Q: What does DFT-HSE06 give for a (110) surface slab of PbO2 (about 9 Å thick, with Se for the outermost O)?
A: The theoretical minimum vertical band gap is 1.388 eV.